DFT results

LiAgInCl3 (Imm2) by LDA (remark: doubtful: it includes the strain energy of another functional's geometry) -> ΔE_mix vs. Immm Li2InCl3 and Immm Ag2InCl3 5.109 meV/atom